Q: What does DFT (r2SCAN) give for Sr3In8 (Immm)?
A: The unscreened plasma frequency is 3.80 eV, the v$_F$,rms is 6.96 ×10⁵ m/s, the resistivity–mean free path product (ρλ) is 26.1 ×10⁻¹⁶ Ω m², the lowest Drude plasma frequency is 1.72 eV, the largest principal value of ω$_p$ is 4.51 eV and the product of resistivity and electron mean free path along the most favourable axis is 17.3 ×10⁻¹⁶ Ω m².

Q: What does r2SCAN+U shifted to the HSE06 gap give for AcO$_4$W (C2/c)?
A: The zero-frequency electronic refractive index is 2.18, the ε$_∞$ is 4.75, the index of refraction at 589 nm is 2.22, the long-wavelength Δn is 0.131, the birefringence at a wavelength of 589 nm is 0.069 and the direct absorption edge (α = 1 μm⁻¹) is 1.63 eV.